Calculated properties

[r²SCAN+rVV10//rev-vdW-DF2] MoO2Cl2 adsorbed on Mo(321) precovered with 12.6 NH per nm², 1.11 nm² cell (remark: the same calculation in rev-vdW-DF2 missed its lab check on clean surfaces; a bond is so stretched that an adsorbate may be little more than its pieces; it may split as it lands; an adsorbed state may be short-lived): weakening of adsorption relative to the clean surface (positive if weaker) = 2.87 eV
[r²SCAN] amorphous In-Ga-Zn oxide (In:Ga:Zn = 3:2:1), O atom (bonded to 2 In and 1 Ga; 3.71 Å from the defect) at an O vacancy holding one H (charge +1; as H on metal; the missing O was bonded to 2 In, 1 Ga and 1 Zn; nearest metals Ga at 1.8 Å, Zn at 2.1 Å, In at 2.2 Å, In at 2.5 Å and In at 3.4 Å) (remark: not checked against measurements; a learned potential made the glass; without the cell's charged background, about 0.2 eV higher per unit of positive charge; with the core hole its sign may differ): ΔE_B(O 1s, initial state) with respect to the pristine-film O average = -0.03 eV, initial-state O 1s core-level shift (CLS) from the same atom's binding energy in the pristine structure = 0.00 eV
[r²SCAN+rVV10] otherwise clean Si(001)-2×1, with its top layer of Ge, reaction Ga(C2H5)2* → GaC2H5* + H* + C2H4(g) (β-hydride elimination; the group's β H atom goes to a surface Ge atom that is three or more bonds from its site) at the two atoms of one dimer (Ge-Ga(C2H5)2 and Ge-H), 2.36 nm² cell (remark: its k-points omit Γ, so the gap may be too wide; the surface rearranged as it relaxed): vacuum-referenced LUMO level of the slab after the step and desorption of any gaseous product = -4.21 eV
[DD-PBE0 on HSE06 geometries] monoclinic hafnium oxide, Lu–Sc complex (Lu(Hf)–Sc(Hf)), charge -1, spin 1/2, about C1 symmetry, nucleus: Sc with 7 O at 2.06 to 2.25 Å, part of the defect, 2.1 Å from the atom with the most spin (remark: this charge is never the stable one): N↑ − N↓ in the atom's Voronoi cell = -0.013 electrons
[RPBE on rescaled PBEsol geometries] tungsten (W) (Im-3m, cubic), solute Ag on the (110) surface, unreconstructed vicinal (5 4 -1) surface, steps along [1-11], terrace width 11.6 Å, one Ag per 8.2 Å of step length, relative to Ag substituting for a surface-layer W atom at the terrace center (remark: not checked against measurements; a single point with large forces left, so relaxing it would change the energy): site energy for substitution of a step-edge W atom = -0.51 eV, site energy E_site of an impurity substituting for an outermost-layer W atom at the bottom of the step = 0.92 eV, relative energy of the step-bound adatom configuration (additional W atom taken at the bulk energy per atom) = -0.98 eV, E_site (solute adatom on the terrace, μ_W = E_bulk per atom) = -0.71 eV
[r²SCAN] interstitial O near the interfaces of the HfO2/SiO2/Si(110) structure, 4.0 Å into the amorphous HfO2 from interface 3, the second interface of SiO2 with HfO2, bonded to 2 Hf + 1 O at charge 0, bonded to 3 Hf at charge -2 (remark: one site in one model; one charge is only metastable; the defect moves or rebonds away from this site; its depth differs with its charge; the same calculation in HSE06 missed its lab check): E(0/-2) − E_V, with E_V of Si = -1.75 eV
[PBEsol on rescaled r²SCAN geometries] excess nitrogen atom in a-Ti35Al15N50, avg. over cells, w/o ZPE (remark: not checked against measurements; a learned potential made the glass): solution energy per atom at the energetically most favourable site, relative to N2(g) = -2.03 eV
[HSE06 on r²SCAN geometries] a-InGaZnO (In:Ga:Zn = 10:1:1), O atom (bonded to 4 In at 2.09 to 2.53 Å), quenched sample no. 5, free of defects (remark: such values missed their lab check; a learned potential made the glass): nuclear quadrupole coupling constant C_Q of ¹⁷O = 2.97 MHz
[r²SCAN+rVV10 on r²SCAN geometries] iridium (Ir) (Fm-3m, cubic), cleavage through a sheet of Hf on Ir sites in the (111) plane, Hf areal density 3.91 nm⁻², i.e. 1 per 4 in-plane primitive cells, uncharged cell, interlayer spacing 2.22 Å at the cut (remark: not checked against measurements): relaxed work of separation W_sep (both surfaces combined) = 5.82 J/m²
[PBEsol ΔSCF on r²SCAN+rVV10 geometries] clean (001) face of TiSi2 in the C54 structure, N atom (bonded to 2 C and Sn; one of 2 alike) of intact adsorbed Sn(NMe2)4, surface concentration Γ = 0.64 nm⁻² (remark: its lab check passed, but had no case like this; the thin slab distorts; the surface is metastable, as it has a lower form; partly dissociated, with a bond stretched by over 18%; at best metastable, as a reacted form is lower): binding energy of the N 1s photoemission line (zero at the Fermi level, calibrated using one measured line) = 397.97 eV
[r²SCAN+rVV10 on r²SCAN geometries] Ni atom inserted into amorphous La2Si2O7, midgap Fermi level (remark: not checked against measurements; a learned potential made the glass): thermodynamically stable charge state = 1 e
[r²SCAN ΔSCF] beta-silicon nitride, C–Hf complex (C(Si)–Hf(Si)), charge -2, atom: C with 2 N at 1.31 to 1.38 Å and 1 Si at 2.03 Å, part of the defect (remark: such values missed their lab check): C 1s core-level shift with respect to C_Si in the 0 charge state = -4.67 eV, initial-state contribution to the C 1s core-level shift relative to substitutional C on the Si site in charge state 0 = -4.55 eV, final-state component of the C 1s CLS (vs. C_Si with q = 0) = -0.12 eV
[r²SCAN] a-InGaZnO (In:Ga:Zn = 4:1:1), O atom (bonded to 1 In, 1 Ga and 2 Zn; 3.20 Å from the defect) at an O vacancy holding one H (charge -1; as H on metal; the missing O was bonded to 2 In, 1 Ga and 1 Zn; nearest metals Zn at 2.0 Å, In at 2.2 Å, In at 2.3 Å, Ga at 2.5 Å and Ga at 3.3 Å) (remark: not checked against measurements; a learned potential made the glass; it may ionize in a larger cell; metals trap two of the electrons, and in HSE06 such forms are almost never as stable as charge +1; without the cell's charged background, about 0.2 eV higher per unit of positive charge; with the core hole its sign may differ): ΔE_B(O 1s, initial state) with respect to the pristine-film O average = -0.02 eV, initial-state O 1s core-level shift (CLS) from the same atom's binding energy in the pristine structure = -0.15 eV
[HSE] a-La2O3/a-SiO2 interface with a nearby oxygen vacancy, 2-coordinated site (all Si) in amorphous SiO2, 3.3 Å away from interface 1 (remark: one site in one model; a metastable level; this method missed its lab check; includes rebonding): unrelaxed trap level (-1 → 0, initial-state geometry) above the valence band top of amorphous La2O3 = 0.83 eV, ionic relaxation energy in charge state 0 after a vertical transition from charge state -1 = 3.42 eV, configuration coordinate displacement ΔQ for the 0/-1 transition = 13.5 amu^½ Å
[DD-r²SCAN] 2H-aluminum nitride, Si–vacancy complex (Si(Al)–V(Al)), total magnetization (μB): 2 for q = 0, 1 for q = -1 (remark: from an extrapolated curve; such barriers missed their lab check, and real ones can be far lower): classical hole-capture energy barrier from the crossing of the configuration-coordinate curves, initial charge -1 = 1.37 eV
[r²SCAN+rVV10] amorphous phase of Y2O3, reaction Y-O + NH3 → Y-NH2 + H-O of one molecule with one Y-O bond, single representative site, r(Y–O) = 2.16 Å, 6 O on the attacked Y, 4 Y on the leaving O, angles to the bond 87°/100°/105° (remark: not checked against measurements; a learned potential made the glass; other bonds change too; the search is unsure in glasses with a metal; includes a lasting rearrangement of the glass): pre-reactive complex energy relative to the separated reactants (free molecule and empty glass) = 1.51 eV
[ωB97M-V/SMD//B3LYP-D4] aqueous cleavage of the Si-N bond of the silicon oxynitride cluster model Si(OSiH3)(NH2)2-NHSiH3 by F⁻ with NH4⁺, associative mechanism, 3 additional explicit waters, preformed etchant complex at 1 mol/L (remark: this method missed its lab check): electronic energy change from the isolated reactants to the product complex = -110.4 kJ mol⁻¹
[harmonic transition-state theory on rev-vdW-DF2] reaction Ru(Me-amd)2(CO)2* → Ru(Me-amd)2(CO)* + CO* on Al-terminated RuAl(100) precovered with 1.9 Me-amd per nm², 1.61 nm² cell, Me-amd: N,N'-dimethylacetamidinate (remark: this method missed its lab check on clean surfaces' barriers; any barrier to entering the layer is left out; DFT didn't follow the whole path; may be too fast, as any rise to the separated fragments isn't counted): log10 of the reactive sticking coefficient at 300 °C, neglecting site blocking by the layer = -0.1
[HSE] α-gallium nitride, Mg–vacancy complex (Mg(Ga)–V(Ga)), total spin moment of 2 μB in the 0 charge state and 3 μB in the -1 charge state, with a metastable structure in the 0 charge state (remark: may be a broken-symmetry spin state; the spin is unsure; the carrier's state changes on the way, so the curve is extrapolated; the carrier changes its orbital on the way; such barriers missed their lab check, and real ones can be far lower): Marcus barrier for electron capture in charge state 0 = 1.56 eV
[r²SCAN] a-InGaZnO4 (low density, 5.53 g/cc), In atom (with a share of the trapped electrons; neighbours O at 2.11, 2.17, 2.21 and 2.54 Å; nearest metal Zn at 2.73 Å; 1.75 Å from the defect) at an O vacancy with one H 3.2 Å away (charge -1; as H on metal; the missing O was bonded to 3 In and 1 Ga; the metals nearest to the vacant site are Zn at 1.4 Å, In at 1.8 Å, In at 2.3 Å, Ga at 3.0 Å and Ga at 3.5 Å) (remark: such values missed their lab check, which had only other elements; a learned potential made the glass; metals trap two of the electrons, and in HSE06 such forms are almost never as stable as charge +1; includes a lasting rearrangement of the glass): ¹¹⁵In NMR quadrupolar coupling parameter C_Q = -284 MHz, η_Q = 0.32
[HSE06 on r²SCAN+rVV10 geometries] wz-Al0.75Sc0.25N alloyed with P at an anion fraction of 4.17%, fully relaxed, one Al36Sc12P2N46 SQS, uniform switching through the layered hexagonal (P6_3/mmc) structure (remark: not checked against measurements): polarisation switching barrier = 187.3 meV per formula unit
[r²SCAN + harmonic transition-state theory] ordinary near-interface O atom in the SiO2/Si(110) system, 1.0 Å into the amorphous SiO2 from interface 2, total charge +1, reaction: H in a bond of the channel → H on the interface's O (remark: one path at one site in one model; only H's modes are counted; no tunnelling; not checked against measurements): forward-rate isotope ratio, H over D, at T = 125 °C = 2.1, forward-rate isotope ratio, H over D, at T = 400 °C = 1.7, kinetic isotope effect on the reverse rate constant, k_H/k_D, at 125 °C = 4.5, kinetic isotope effect on the reverse rate constant, k_H/k_D, at 400 °C = 2.6
[harmonic transition-state theory on rev-vdW-DF2] Al(C2H5)Cl2* dissociating to AlCl2* + C2H5* on Al/Cu-terminated θ-CuAl2 (101) (remark: this method missed its lab check on barriers): log10(k_f/s⁻¹) at 200 °C = 4.3, log10(k_f/s⁻¹) at 300 °C = 5.7, log10(k_f/s⁻¹) at 400 °C = 6.8, log10 of the site-normalized backward rate constant in s⁻¹ at unit coverages, 300 °C = 7.0, log10 of the reactive sticking coefficient at 300 °C = 0.0
[r²SCAN with HSE06 band edges + a polaron self-interaction correction] HZO (HfZrO4) (P21, monoclinic), substitutional Er impurity at the Hf site (Er(Hf)), ordered phase of the alloy (remark: a charge may not be stable; such peaks were too low in GaN; this method missed its lab check on levels): peak emission energy E_em for electron capture at charge 0 (if radiative) = 3.77 eV